Computed values

| crystal | system | theory | remark | ground-state N partial charge from intrinsic atomic orbitals [e] |
|---|---|---|---|---|
| Al₀.₂₅Ga₀.₇₅N capped with Si₃N₄ on its polar surfaces | N atom (bonded to 1 Si at 1.84 Å, 1 Al at 1.91 Å and 2 Ga at 1.98 to 2.06 Å; 5.1 Å from the defect's centre; 0.7 Å into the Al0.25Ga0.75N from the interface at the N face (000-1) of Al0.25Ga0.75N) at an N vacancy (charge +2; spin moment 1 μB; 1.8 Å into the amorphous Si3N4 from the interface at the N face (000-1) of Al0.25Ga0.75N) in a stack | HSE06 hybrid DFT | one small model of the interface | -0.95 |
| SiO₂/Si(001) system with nitrogen incorporation | N atom (bonded to 2 Si at 1.62 to 1.63 Å with an angle of 130°; 0.0 Å from the defect's centre; 1.8 Å into the amorphous SiO2 from the interface) at an N dangling bond (backed by two Si) (charge -1; 1.8 Å into the amorphous SiO2 from the interface) in a stack | HSE06 hybrid DFT | one small model of the interface | -1.23 |
| Si3N4 on Si(111) | N atom (bonded to 3 Si at 1.80 to 1.88 Å; 1.0 Å into the amorphous Si3N4 from the interface) in a stack | HSE06 hybrid DFT | one small model of the interface | -1.01 |